1. gas-phase dissociative electron attachment e⁻ + AlH2(NHMe) → AlH(NHMe)⁻ + H: B2GP-PLYP-D3(BJ)//ωB97X-D3(BJ) (remark: not checked against measurements) thermochemical threshold energy at 0 K 2.68 eV